* SrCa2ZnO4 in Cmcm: HSE06 calculated electronic band gap 4.6 eV
* HfTi<sub>2</sub>Te<sub>4</sub> in C2/m: HSE06 calculated electronic band gap 0.0 eV
* TaWSi<sub>4</sub> in C2/m: r2SCAN calculated electronic band gap 0.0 eV
* Ba2Ti11O24 in P1: HSE06 calculated electronic band gap 4.4 eV